First-principles data

hydroxylated β-Ga2O3(010), with 5.8 terminal OH and 5.8 bridging OH per nm², reaction O-H* + Si2Cl6 → O-Si(SiCl3)Cl2* + HCl (first ligand exchange; SiCl3 = trichlorosilyl), 1.37 nm² cell by ωB97M-V//r²SCAN+rVV10 (remark: r2SCAN+rVV10 missed its lab check on barriers; a lower path may exist) -> activation barrier (from the adsorbed state) 0.09 eV, transition-state energy (relative to the separated reactants) -0.94 eV, reverse barrier (from the adsorbed products) 0.30 eV, overall barrier (largest rise from any state to a later one, desorption included) 0.26 eV
H-covered Si(001)-2×1 with rebonded SB steps, reaction Si3H8(g) + H* → SiH3* + Si2H6(g) (exchange with a surface group; the molecule's Si atom gives one of its own H atoms to the leaving group, and takes the surface's) at a surface Si atom that is rebonded to a step, 4.73 nm² cell by r²SCAN+rVV10 (remark: not checked against measurements; a lower path may exist) -> activation barrier (from the adsorbed state) 1.94 eV, transition-state energy (relative to the separated reactants) 1.49 eV, reverse barrier (from the adsorbed products) 2.02 eV, overall barrier (largest rise from any state to a later one, desorption included) 1.94 eV
amorphous HfO2 surface bearing 6.7 OH groups per nm², reaction SiMe3(NHSiMe3) → SiMe3* + NHSiMe3* (SiMe3(NHSiMe3) = hexamethyldisilazane), lateral cell area: 1.19 nm² by r²SCAN+rVV10 (remark: this method missed its lab check on barriers; one patch of a glass that a learned potential made) -> activation barrier (from the adsorbed state) 1.21 eV, transition-state energy (relative to the separated reactants) 0.10 eV
a-Si3N4 with an areal density of 4.3 per nm² for NH2 and 4.3 per nm² for NH, reaction NH2* + tBuCOOH → O2CtBu* + NH3 (tBuCOOH = pivalic acid), lateral cell area: 1.16 nm² by optB88-vdW//r²SCAN+rVV10 (remark: r2SCAN+rVV10 missed its lab check on barriers; its edge-sharing tetrahedra may be unusually reactive; one patch of a glass that a learned potential made; the slab has a lower form) -> activation barrier (from the adsorbed state) 0.74 eV, transition-state energy (relative to the separated reactants) -0.40 eV
clean TiN(100) surface, reaction Ru(dmbd)(CO)3 → Ru(dmbd)(CO)2* + CO* (Ru(dmbd)(CO)3 = tricarbonyl(2,3-dimethylbutadiene)ruthenium) at a full inhibitor layer of butylphosphonic acid (bound by BuPO3H2 → PC4H10O3* + ½ H2; 5.6 per nm²), less one molecule per cell,, lateral cell area: 1.78 nm² by r²SCAN+rVV10 (remark: not checked against measurements; from a constrained structure, not a true saddle; its electronic state is in doubt) -> activation barrier (from the adsorbed state) 4.53 eV
otherwise H-covered 4H-SiC(000-1), reaction H(g) + Cl* → HCl(g) (abstraction by a radical) at a surface C atom, H on an adjacent C, 0.98 nm² surface cell by RPBE//r²SCAN+rVV10 (remark: r2SCAN+rVV10 missed its lab check on barriers) -> activation barrier (from the adsorbed state) 0.08 eV, transition-state energy (relative to the separated reactants) 0.12 eV, reverse barrier (from the adsorbed products) 1.32 eV, overall barrier (largest rise from any state to a later one, desorption included) 0.12 eV
OH-terminated a-MoO3 (4.1 OH/nm²) as a model for molybdenum native oxide, reaction O-H* + HfCp2Me2 → O-Hf(C5H5)Me2* + CpH (HfCp2Me2 = bis(cyclopentadienyl)dimethylhafnium), lateral cell area: 1.46 nm² by rev-vdW-DF2//r²SCAN+rVV10 (remark: r2SCAN+rVV10 missed its lab check on barriers; from a constrained structure, not a true saddle; one patch of a glass that a learned potential made) -> activation barrier (from the adsorbed state) 0.92 eV, transition-state energy (relative to the separated reactants) 0.14 eV
amorphous SiO2 surface bearing 4.1 OH groups per nm², reaction O-H* + HfCp2Cl2 → O-Hf(C5H5)Cl2* + CpH (HfCp2Cl2 = dichlorobis(cyclopentadienyl)hafnium), lateral cell area: 1.45 nm² by r²SCAN+rVV10 (remark: this method missed its lab check on barriers; a higher saddle may lie on the way; one patch of a glass that a learned potential made; the adsorbed and transition states count from slightly different forms of the surface; the slab has a lower form) -> activation barrier (from the adsorbed state) 1.38 eV
otherwise clean germanium (001)-(2×1) surface, reaction SiH2Cl* → SiH2* + Cl* (decomposition of an adsorbed fragment; the group's Cl moves to a surface Ge atom that is three or more bonds from its site, and its Si atom bonds to a surface Ge atom that is two bonds from its site) at the two atoms of one dimer (Ge-SiH2Cl and Ge-Cl), 2.56 nm² slab cell by RPBE//r²SCAN+rVV10 (remark: r2SCAN+rVV10 missed its lab check on barriers; a higher saddle may lie on the way; a state with two lone dangling bonds may have a lower, spin-polarized form; other bonds change too) -> activation barrier 1.45 eV, reverse barrier 0.65 eV
Si0.5Ge0.5(100)-(2×1) surface, each dimer atom capped by one Cl, etch step (*Si)SiCl3 + H(g) → *Si• + SiHCl3(g) (H• breaking the last Si-Si back bond; once the site has reacted with 2 Cl2), lateral cell area of 1.22 nm² by HSE06-D3(BJ)//r²SCAN+rVV10 with a ωB97M-V cluster correction (remark: r2SCAN+rVV10 missed its lab check on barriers; includes the strain of a crowded layer; one random arrangement of the alloy; semilocal DFT tends to lower or remove radicals' barriers; the saddle covers only part of the step) -> activation barrier (from the adsorbed state) 0.51 eV, transition-state energy (relative to the separated reactants) 0.52 eV, overall barrier (largest rise from any state to a later one, desorption included) 0.52 eV
amorphous Ta2O5 surface bearing 4.7 OH groups per nm², reaction MoOCl4 → MoOCl3* + Cl* (with one of the surface's O pulled off it and onto the Mo), lateral cell area: 1.27 nm² by HSE06-D3(BJ)//r²SCAN+rVV10 (remark: r2SCAN+rVV10 missed its lab check on barriers; a lower path may exist; includes a surface proton's move; one patch of a glass that a learned potential made; the slab has a lower form) -> activation barrier (from the adsorbed state) 0.32 eV
hydroxylated α-Al2O3(0001) surface (15.3 bridging OH nm⁻²), reaction O-H* + O-WF5* → (O)2WF4* + HF (later ligand exchange; following O-H* + WF6 → O-WF5* + HF; the grafted W is bonded to one O of the surface), 1.37 nm² slab cell by rev-vdW-DF2//r²SCAN+rVV10 (remark: r2SCAN+rVV10 missed its lab check on barriers) -> activation barrier 1.30 eV, reverse barrier (from the adsorbed products) 1.63 eV
Mo(110) with 8.0 F per nm² on its terrace, etch step *MoF4 + *F → MoF5(g) (the Mo is an adatom, and takes F from the terrace), 1.12 nm² cell by rev-vdW-DF2//r²SCAN+rVV10 (remark: not checked against measurements; a higher saddle may lie on the way; its electronic state is in doubt) -> activation barrier 0.57 eV
a-SiO2 with OH:Si = 1:6 (Si36O75H6 cell), reaction Si-O + HCl → Si-Cl + H-O of one molecule with one Si-O bond, avg. over 3 typical bond sites by r²SCAN+rVV10 (remark: barely checked against measurements; the glass is a bond-switching model; probably about 0.2 eV too low, to judge by coupled cluster on molecules; at some sites the attacked bond doesn't fully break) -> activation barrier (from the molecule's lowest state beside the bond) 1.80 eV
Si0.75Ge0.25 (001) surface, 2×1 reconstruction, no adsorbates, reaction GeH4(g) → GeH3* + H* (dissociative adsorption) at the two atoms of one dimer (bare Si and bare Si), 2.41 nm² slab cell by RPBE//r²SCAN+rVV10 (remark: r2SCAN+rVV10 missed its lab check on barriers; one random arrangement of the alloy) -> activation barrier (from the adsorbed state) 0.29 eV, transition-state energy (relative to the separated reactants) 0.36 eV, reverse barrier 2.11 eV, overall barrier (largest rise from any state to a later one) 0.36 eV
bare Ru(0001) surface, reaction Hf(NMe2)4 → Hf(NMe2)3* + NMe2* (Hf(NMe2)4 = tetrakis(dimethylamido)hafnium) at a full inhibitor layer of CF3COOH (bound by CF3COOH → C2O2F3* + ½ H2; 6.3 per nm²), less one molecule per cell,, lateral cell area: 1.57 nm² by r²SCAN+rVV10 (remark: not checked against measurements; the adsorbed precursor is ionized, so this holds only at about one per cell; the inhibitors move aside, over an unknown barrier) -> activation barrier (from the adsorbed state) 1.69 eV
clean Si(001)-(2×1) surface with one P substituted just below the reaction site, reaction Si2H6(g) → Si2H5* + H* (dissociative adsorption) at the two atoms of one dimer (bare Si and bare Si), 2.36 nm² slab cell by r²SCAN+rVV10 (remark: this method missed its lab check on barriers) -> activation barrier (from the adsorbed state) 0.42 eV, transition-state energy (relative to the separated reactants) -0.18 eV, reverse barrier 2.30 eV, overall barrier (largest rise from any state to a later one) 0.42 eV
amorphous InGaZnO4 with 6.9 OH per nm², reaction O-H* + O-Ta(NMe2)4* → (O)2Ta(NMe2)3* + HNMe2 (later ligand exchange; following O-H* + Ta(NMe2)5 → O-Ta(NMe2)4* + HNMe2; the grafted Ta is bonded to two O of the surface), 1.16 nm² cell by rev-vdW-DF2//r²SCAN+rVV10 (remark: r2SCAN+rVV10 missed its lab check on barriers; a higher saddle may lie on the way; one patch of a glass that a learned potential made) -> activation barrier 0.96 eV, reverse barrier (from the adsorbed products) 0.37 eV, overall barrier (largest rise from any state to a later one, desorption included) 1.45 eV
bare Co(0001), reaction MoOCl4 → MoOCl3* + Cl*, 0.84 nm² cell by RPBE//r²SCAN+rVV10 (remark: r2SCAN+rVV10 missed its lab check on barriers; a lower path may exist; its electronic state is in doubt; the adsorbed molecule has a nearly broken bond) -> activation barrier (from the adsorbed state) 0.11 eV
clean CoSi2(111) surface with Si-Co-Si trilayer termination, reaction HfCl4 → HfCl3* + Cl*, lateral cell area: 1.10 nm² by optB88-vdW//r²SCAN+rVV10 (remark: r2SCAN+rVV10 missed its lab check on barriers; a higher saddle may lie on the way; an unconfirmed saddle) -> activation barrier (from the adsorbed state) -0.06 eV, transition-state energy (relative to the separated reactants) -0.82 eV
H-terminated InN(0001) apart from the reaction site, reaction NH2* + H* → NH* + H2(g) (elimination from an adsorbed fragment; the group's H leaves with the other site's H) at two neighbouring top atoms (In-NH2 and In-H), three-quarters of the surface atoms H-terminated, A = 1.30 nm² per cell by RPBE//r²SCAN+rVV10 (remark: not checked against measurements; the surface rearranged as it relaxed) -> activation barrier 1.69 eV, reverse barrier (from the adsorbed products) 0.74 eV
clean InP(110) slab, reaction SiH4(g) → SiH3* + H* (dissociative adsorption; SiH3 goes to the P atom and H to the In atom) at two bonded surface atoms (bare In and bare P), periodic cell with a 1.47 nm² cross section by rev-vdW-DF2//r²SCAN+rVV10 (remark: r2SCAN+rVV10 missed its lab check on barriers) -> activation barrier (from the adsorbed state) 1.21 eV, transition-state energy (relative to the separated reactants) 0.88 eV, reverse barrier 1.52 eV, overall barrier (largest rise from any state to a later one) 1.21 eV
AlN(10-10), with one NH2 on each top Al and one H on each top N, reaction N-H* + AlBr3 → N-AlBr2* + HBr (first ligand exchange), 0.93 nm² cell by ωB97M-V//r²SCAN+rVV10 (remark: r2SCAN+rVV10 missed its lab check on barriers) -> activation barrier (from the adsorbed state) 0.59 eV, transition-state energy (relative to the separated reactants) -1.85 eV, reverse barrier (from the adsorbed products) 0.64 eV, overall barrier (largest rise from any state to a later one, desorption included) 1.36 eV
fluorinated bixbyite Y2O3(111), with 3.1 F per nm², ligand transfer F* + Si(CH3)4 → CH3* + SiF(CH3)3, which hands CH3 to a top Y atom (originally bonded to 3 O and 3 F), 1.94 nm² cell by ωB97M-V//r²SCAN+rVV10 (remark: r2SCAN+rVV10 missed its lab check on barriers) -> activation barrier (from the adsorbed state) 2.92 eV, transition-state energy (relative to the separated reactants) 2.42 eV, reverse barrier (from the adsorbed products) 2.10 eV, overall barrier (largest rise from any state to a later one, desorption included) 2.92 eV